DFT results

At the HSE06 level, As substituting for Si in Fe2Si [P-3m1] (1 in 12) shows a density of states within about 0.4 eV of the Fermi level of 0.345 states/eV per atom, a spin polarisation near the Fermi level of -26.80 %, a net spin moment of the cell of 53.48 μB and a largest spin moment on one atom of 2.984 μB.
According to optB86b-vdW, a neutral Sc-site vacancy (site 2 of 2) in Y₂Sc₄AlN₇ [R3̄m] (42-atom supercell) has a calculated widest gap near the Fermi level of 0.333 eV and a calculated gap between filled and empty levels of 0.000 eV.